Simulation summary

When trigonal ordered Sn₁.₅Si₁.₅C (space group P3m1, no. 156) is calculated with WC (remark: doubtful: it includes the strain energy of another functional's geometry), the formation energy is 0.23 eV/atom.
We ran MACE-MPA-0 (machine-learned potential) on CoNi2Cu2 (space group I4/mmm) and found that its formation energy is 0.09 eV/atom.